| Formula | System | Method | Remark | Result |
|---|---|---|---|---|
| α-cristobalite SiO<sub>2</sub>(101) surface with 4.9 single silanol groups per nm² | band of the O-H stretch of hydrogen-bonded OH bonded to Hf and Si (one mode per cell) at the reacting site before the step O-HfCl3* + H2O → O-HfCl2(OH)* + HCl (earlier: HfCl4 binds at O-H and loses Cl as HCl), in-plane cell area of 1.6 nm² | r2SCAN+rVV10 | such values missed their lab check in r2SCAN+rVV10 | harmonic wavenumber 3537 cm-1; harmonic wavenumber with D in place of H 2576 cm-1 |
| H-terminated Si(001)-(2×1) | band of the antisymmetric B-H stretch of BH2 bonded to Ge and Si (one mode per cell) at the reacting site after the step BH3(g) + H* → BH2* + H2(g) (at a surface Ge atom next to Si), in-plane cell area of 2.4 nm² | DFT (PBEsol) | the product may have lower forms | harmonic wavenumber 2584 cm-1 |